Formula, Space group, Theory, Remark, Energy of mixing from BN and GaN in the F-43m structure [meV/atom]
B3GaN4, "P-43m, #215", WC, doubtful: it includes the strain energy of another functional's geometry, 335.5
BGa3N4, "P-43m, #215", mBEEF, -, 206.0